Calculated properties

Ni2Cu2Zn (R-3m) by optB88-vdW => density of states within about 0.2 eV of the Fermi level 0.916 states/eV per atom, spin polarisation near the Fermi level -54.70 %, largest spin moment on one atom 0.386 μB